Simulation summary

Task: estimate the DFT (r2SCAN) result for slip by 1/6[11-2] on (111) in InAs [F-43m] (in the glide set, under 2% compressive biaxial strain in the plane) (remark: not checked against measurements).
Answer: unstable stacking-fault energy, relaxed only along the normal 1117 mJ/m², fractional slip displacement at the energy maximum, relaxed only along the plane normal 0.5, τ_max (relaxed only along the normal) 14.88 GPa and GSFE at full slip (normal relaxation only) 28.7 mJ/m²

Task: estimate the r2SCAN+rVV10 result for initially bare bixbyite In2O3(111), after adsorbing 6.8 HCl per nm² (1.78 nm² cell) (remark: a rebuilt layer, which a real surface needn't reach).
Answer: vacuum-level shift ΔE_vac from the unmodified surface, with the slab-interior potential as reference 1.41 eV

Q: What does rev-vdW-DF2//r2SCAN+rVV10 give for initially clean, siloxane-capped alpha-quartz SiO2(0001) after adsorption of 4.9 × 10¹⁴ HBr molecules/cm² (1.44 nm² cell) (remark: a rebuilt layer, which a real surface needn't reach)?
A: The vacuum-level shift ΔE_vac from the unmodified surface, with the slab-interior potential as reference is -0.75 eV.

Task: estimate the CCSD(T)//ωB97X-D3(BJ) result for gaseous RuI4 (name: ruthenium tetraiodide) (remark: not checked against measurements; a ground state's spin is unsure).
Answer: adiabatic electron affinity 3.68 eV

Q: What does CCSD(T)//ωB97X-D3(BJ) give for the gas-phase ion-pair formation e⁻ + ZrOI2 → ZrOI⁺ + I⁻ + e⁻ (remark: not checked against measurements)?
A: The thermodynamic energy threshold E_thr at 0 K is 7.72 eV.

Task: estimate the scalar-relativistic PBE0 result for a neutral Na atom interacting with a neutral La atom in vacuum (lowest electronic state found, head-on collision, by centre-of-mass energy) (remark: not checked against measurements).
Answer: distance of closest approach r_0 at E = 1000 eV 0.524 Å and distance of closest approach r_0 at E = 3000 eV 0.3518 Å

Task: estimate the detailed balance with unit sticking on RPBE//rev-vdW-DF2 result for a H2 surface species on C54-TiSi2(131) with Si and Ti in the outermost layer (axis lengths a < b < c) (remark: the same calculation in rev-vdW-DF2 missed its lab check on binding energies).
Answer: log10 of the thermal desorption rate constant k_des in s⁻¹ at 200 °C 12.7, log10 of the thermal desorption rate constant k_des in s⁻¹ at 300 °C 12.8 and log10 of the thermal desorption rate constant k_des in s⁻¹ at 400 °C 12.9

Q: What does scalar-relativistic r2SCAN give for a neutral Ca atom interacting with a neutral Rb atom in vacuum (lowest electronic state found)?
A: The E(HOMO) at a distance of 1.2 Å is -3.22 eV, the E(HOMO) at a distance of 1.3 Å is -2.41 eV, the E(HOMO) at a distance of 1.4 Å is -1.97 eV, the E(HOMO) at a distance of 1.5 Å is -1.76 eV, the E(HOMO) at a distance of 1.6 Å is -2.17 eV and the E(HOMO) at a distance of 1.8 Å is -1.99 eV.

Task: estimate the LAK on r2SCAN geometries result for an O atom (bonded to 1 Ga and 2 Zn; to 1 In, 1 Ga and 2 Zn without the defect; 3.36 Å from the defect) at an O vacancy (charge +2; the missing O was bonded to 1 In, 1 Ga and 1 Zn; nearest metals In at 2.2 Å, Ga at 2.4 Å, Zn at 2.7 Å, Zn at 2.8 Å and In at 3.2 Å) in amorphous InGaZnO4 (remark: such values missed their lab check; a learned potential made the glass).
Answer: ¹⁷O quadrupole coupling C_Q (eQV_zz/h) 4.94 MHz

Task: estimate the DFT (r2SCAN) result for a Ga atom (bonded to 4 O; 3.81 Å from the defect) at an O vacancy (charge 0; the missing O was bonded to 4 Ga; nearest metals Ga at 1.3 Å, Ga at 1.6 Å, Ga at 2.3 Å, Ga at 2.3 Å and Ga at 3.4 Å) in In-Ga-O in the amorphous phase (In:Ga at. ratio 1:5) (remark: not checked against measurements; a learned potential made the glass; with the core hole its sign may differ).
Answer: initial-state Ga 1s core-level shift (CLS) from the mean Ga binding energy in the defect-free film 0.23 eV and initial-state Ga 1s core-level binding energy shift relative to the same atom in the defect-free structure 0.03 eV

Task: estimate the RPBE//rev-vdW-DF2 result for Mo(PF3)6* on Si-terminated Mo3Si(110) precovered with 8.9 Si*/nm² (2.03 nm² cell) (remark: the same calculation in rev-vdW-DF2 missed its lab check on clean surfaces).
Answer: adsorbate binding energy (negative = attractive) 0.36 eV and weakening of adsorption relative to the clean surface (positive if weaker) 0.00 eV

Q: What does rev-vdW-DF2 give for the surface reaction CH3C(O)CHCHCHCH* + O* ⟶ CH3C(O)CHCHCHC* + OH* on the Rh(211) slab (remark: this method missed its lab check)?
A: The E_act vs. separately adsorbed reactants is 0.61 eV.

Task: estimate the r2SCAN-D4//ωB97X-D3(BJ) result for the gas-phase silylation RhCp(CO)2 + SiH4 → Rh(SiH3)(CO)2 + CpH (remark: not checked against measurements; a lower saddle may exist).
Answer: 298 K enthalpy of the transition structure for elementary step 2 of 2 on the singlet PES relative to infinitely separated reactants 107.3 kJ mol⁻¹

Q: What does RPBE//rev-vdW-DF2 give for the reaction RuCp(CO)* → Ru(CO)* + (Cp)* on Ru(10-11) (remark: this method puts whole depositions too far uphill)?
A: The energy of reaction with all species adsorbed separately is 0.43 eV.

Task: estimate the PBE0-D3(BJ)//ωB97X-D3(BJ) result for the gas-phase dissociation RhCp(OH2) → RhCp + H2O (remark: not checked against measurements).
Answer: BDE(0 K) 0.54 eV

Task: estimate the ωB97M-V/C-PCM//B3LYP-D4 result for Si(OH)3(OCH2CH3) + HF → CH3CH2OH + SiF(OH)3 (in water) (undissociated molecules at 1 mol/L in pure water, no explicit solvent) (remark: checked against only a few measurements).
Answer: change in Gibbs energy on reaction at 25 °C -41.3 kJ mol⁻¹

Q: What does DFT (r2SCAN) give for cobalt on the titanium sublattice at the γ_us configuration for (110) slip by 1/2[1-10] in titanium nitride (TiN) [Fm-3m, #225] (remark: not checked against measurements)?
A: The E_seg at the site nearest the fault plane, negative for binding is -0.483 eV.

Q: What does detailed balance with unit sticking on rev-vdW-DF2 give for Ru(EtCp)2 adsorbed on Ru/Si-terminated CsCl-type RuSi(110) (remark: this method missed its lab check on binding energies)?
A: The log10 of the thermal desorption rate constant k_des in s⁻¹ at 200 °C is 8.4, the log10 of the thermal desorption rate constant k_des in s⁻¹ at 300 °C is 10.0 and the log10 of the thermal desorption rate constant k_des in s⁻¹ at 400 °C is 11.0.

Q: What does harmonic transition-state theory on rev-vdW-DF2 give for bond cleavage in adsorbed SiHN(C(CH3)(NCH(CH3)2))(CH(CH3)2) yielding the adsorbates SiN(C(CH3)(NCH(CH3)2))(CH(CH3)2) and H on NiSi(111) with mixed Ni/Si termination (remark: this method missed its lab check on barriers; the surface itself rearranges)?
A: The log10 k_fwd (s⁻¹) at 200 °C is 12.9, the log10 k_fwd (s⁻¹) at 300 °C is 12.9, the log10 k_fwd (s⁻¹) at 400 °C is 12.9 and the 300 °C reverse rate constant per site at unit coverages, log10(k/s⁻¹) is 5.9.

Q: What does PBEsol at r2SCAN's lattice give for a H–H defect pair (H(i)–H(i)) in o-hafnium oxide [Pca21, #29] (charge 0, C1 symmetry)?
A: The H–H bond length at the defect is 0.774 Å.

Q: What does r2SCAN+rVV10//rev-vdW-DF2 give for the reaction H2* + F* → HF* + H* on Si-terminated hexagonal MoSi2(10-11) (remark: not checked against measurements)?
A: The energy of reaction with all species adsorbed separately is 0.58 eV.

Task: estimate the PBE0-D3(BJ) result for gaseous Mo(CH2CHCHCH2)3.
Answer: shortest Mo-C distance from center to ligand 2.224 Å, maximum Mo-C bond length (center to ligand) 2.371 Å, IAO atomic charge at the Mo center 0.84 e and q_Bader of the central Mo 1.33 e

Task: estimate the r2SCAN+rVV10 result for the band of the Ge-H stretch of GeH bonded to three Si (one mode per cell) at the reacting site before the step H* + H* → H2(g) (at two bonded surface atoms (Si-H and Ge-H)) on H-terminated Si(110) (1.3 nm² cell).
Answer: average length of the bonds undergoing the stretching vibration 1.541 Å and longitudinal interatomic force constant (Cartesian IFC) of the bond 14.8 eV/Å²

Task: estimate the hybrid DFT (HSE06) result for an N vacancy near the interface of Si3N4 on Si(001) (0.3 Å into the amorphous Si3N4 from interface 1, at a site bonded to 3 Si) (remark: one site in one model; the carrier is trapped on other atoms nearby; the defect moves or rebonds away from this site; not converged with the cell's size; this method missed its lab check).
Answer: vertical transition level relative to the Si valence band maximum, q = 0 → -1 0.92 eV, structural relaxation energy after vertical charging, q = 0 to q = -1 0.47 eV and mass-weighted structural difference between the equilibrium geometries in charge states 0 and -1 3.3 amu^½ Å

Task: estimate the optB88-vdW//rev-vdW-DF2 result for the decomposition of surface-bound BH2OH to surface-bound BHOH and hydrogen adatom on Mo(111) (remark: not checked against measurements).
Answer: energy of reaction with all species adsorbed separately -0.19 eV

Q: What does HSE06 on r2SCAN+rVV10 geometries give for polar orthorhombic (Pca21) Hf0.5Zr0.5O2 with Ce on 12.5% of the cation sites (stress-free, one quasi-random Hf14Zr14Ce4O64 cell, uniform polarization reversal with oxygen crossing the cation planes, through Pbcm) (remark: not checked against measurements)?
A: The activation barrier for ferroelectric switching is 176.1 meV per formula unit.

Q: What does HISS give for an O dangling bond (backed by two Hf) with added H near the interface of amorphous HfO2 on monolayer WSe2 (1.1 Å into the amorphous HfO2 from interface 1) (remark: one site in one model; a lower structure may be missing; not checked against measurements)?
A: The passivation reaction energy (negative if exothermic) exchanging atoms with H2 molecules (Fermi level at mid-gap of monolayer WSe2) is -0.86 eV.

Task: estimate the RPBE-D3//r2SCAN+rVV10 result for SiH4 on fluorinated r-GeO2(110) with terminal and bridging F densities of 5.6 and 5.6 nm⁻² (coverage 0.93 per nm², reacted: split into SiH2F2 (with F2 from the surface, unbound) and H2 (unbound), 2 Si-H bonds opened and 1 H-H bond formed) (remark: not checked against measurements; electrons probably enter the slab's conduction band, so it's sensitive to the cell and method; depends on the slab's thickness; other products may be lower).
Answer: energy change on reactive adsorption of the gas-phase molecule (negative if exothermic) -1.13 eV

Q: What does r2SCAN+rVV10 give for GaMe3 adsorbed on Si0.5Ge0.5(100), with OH on each dimer's Si and H on its Ge, on alternate sides of the row (coverage 0.82 per nm², intact) (remark: one random arrangement of the alloy)?
A: The closest bonding distance of adsorbate Ga to surface O is 2.17 Å and the largest Δr(Ga–C) upon adsorption is 0.029 Å.

Task: estimate the ωB97X-D3(BJ) result for gaseous Ta(NtBu)(NMe2) (name: (tert-butylimido)(dimethylamido)tantalum).
Answer: Hirshfeld atomic charge of Ta 0.28 e, Hirshfeld charge of the tert-butylimido group -0.25 e and sum of Hirshfeld atomic charges in the dimethylamido ligand -0.03 e

Q: What does DFT (r2SCAN) give for a regular C-C bond near the interface of SiO2 on the polar faces of 4H-SiC (model 4) (1.1 Å into the 4H-SiC from interface 1, the Si face, (0001), of 4H-SiC against SiO2, total charge +1, reaction: among the atoms of C-H-C, a step that breaks C-H and forms C-C and O-H) (remark: one path at one site in one model; a more direct path may be much lower; not checked against measurements)?
A: The forward reaction barrier is 1.57 eV.

Task: estimate the rev-vdW-DF2 result for Hf_Te in free-standing monolayer 2H-MoTe2 (remark: not checked against measurements).
Answer: formation energy when neutral (from hcp Hf and solid Te) 1.97 eV